DFT results

C10H24Br2GeP2 in #15; r2SCAN+rVV10; NN C–H separation 1.09 Å; NN C–P separation 1.82 Å; NN Ge–P separation 2.46 Å; NN H–Br separation 2.70 Å
Nb5MnRu10B4 in P4/m; r2SCAN meta-GGA; NN Ru–B separation 2.14 Å; NN Mn–Ru separation 2.59 Å; NN Nb–Ru separation 2.62 Å; NN Nb–B separation 2.64 Å
NaBiGeO4 in Pnma; r2SCAN meta-GGA; NN Ge–O separation 1.73 Å; NN Bi–O separation 2.28 Å; NN Na–O separation 2.37 Å
Sc2Zn2Al in #71; r2SCAN meta-GGA; minimum Zn–Zn interatomic distance 2.43 Å; NN Zn–Al separation 2.52 Å; NN Sc–Zn separation 2.90 Å
Y2IrGa in #11; r2SCAN meta-GGA; NN Ir–Ga separation 2.67 Å; NN Y–Ir separation 2.92 Å
NaAgMgI4 in #74; r2SCAN+rVV10; NN Ag–I separation 2.80 Å; NN Mg–I separation 2.87 Å; NN Na–I separation 3.07 Å
Ca3Zn2Ga4 in #12; r2SCAN meta-GGA; NN Zn–Ga separation 2.53 Å; NN Ca–Ga separation 3.10 Å
Cu3Ti4O12 in #204; r2SCAN meta-GGA; NN Cu–O separation 1.87 Å; NN Ti–O separation 1.97 Å